transition-state theory on rev-vdW-DF2//r2SCAN+rVV10 run on bare (111) face of copper, reaction Hf(NMe2)4 → C8H23HfN4* + H* (by C-H scission; Hf(NMe2)4 = tetrakis(dimethylamido)hafnium) at a full inhibitor layer of butanoic acid (bound by nPrCOOH → C4H7O2* + ½ H2; 6.1 per nm²), 1.48 nm² supercell, gas pressure 10 Pa (remark: not checked against measurements; a surface atom is drawn up, over an unknown barrier; from a constrained structure, not a true saddle; with estimated vibrations) finished: log10 of the first-order rate constant for reaction of the adsorbed species, in s⁻¹, at 250 °C = -26.1
transition-state theory on optB88-vdW//r2SCAN+rVV10 run on bare (110) face of tungsten, reaction [C6H5N]H* + SiH3(NSi2H6) → [C6H5N]SiH3* + disilazane at a full inhibitor layer of aniline (bound by aniline → C6H6N* + ½ H2; 2.7 per nm²), 1.48 nm² supercell, gas pressure 10 Pa (remark: not checked against measurements; from a constrained structure, not a true saddle; with estimated vibrations) finished: log10 of the first-order rate constant for reaction of the adsorbed species, in s⁻¹, at 250 °C = 1.8
transition-state theory on rev-vdW-DF2//r2SCAN+rVV10 run on bare TiN(100) surface, reaction MoCl5 → MoCl4* + Cl* at a full inhibitor layer of phenylphosphonic acid (bound by PhPO3H2 → PC6H6O3* + ½ H2; 4.5 per nm²), 1.78 nm² supercell, gas pressure 10 Pa (remark: not checked against measurements; each molecule is taken to wait as the bound ion; from a constrained structure, not a true saddle; the adsorbed precursor is ionized, so this holds only at about one per cell; the top may be a constrained point on the way into the layer; with estimated vibrations) finished: log10 of the first-order rate constant for reaction of the adsorbed species, in s⁻¹, at 400 °C = -2.3, log₁₀ of the forward reaction rate per surface site (s⁻¹) at 400 °C, back reaction ignored = -4.9
transition-state theory on rev-vdW-DF2//r2SCAN+rVV10 run on bare (110) face of molybdenum, reaction Ru(tmm)(CO)3 → Ru(tmm)(CO)2* + CO* (Ru(tmm)(CO)3 = tricarbonyl(trimethylenemethane)ruthenium) at a full inhibitor layer of trimethoxy(propyl)silane (bound by Si(nPr)(OMe)3 → SiC5H13O2* + CH2O* + ½ H2; 2.0 per nm²), 1.54 nm² supercell, gas pressure 10 Pa (remark: not checked against measurements; from a constrained structure, not a true saddle; the inhibitors move aside, over an unknown barrier; the top may be a constrained point on the way into the layer; with estimated vibrations) finished: log10 of the first-order rate constant for reaction of the adsorbed species, in s⁻¹, at 250 °C = 0.8